monoclinic Hf2IrPd(0 0 1) slab (No. 12), slab thickness = 6.6 Å
functional: r²SCAN
specific surface energy: 2.08 J/m²

monoclinic SrCa5Ag6 (No. 10), neutral Sr-on-Ca antisite (site 2 of 3), supercell size: 24 atoms
functional: HSE12s
DOS within ~0.4 eV of E_F: 0.601 states/eV per atom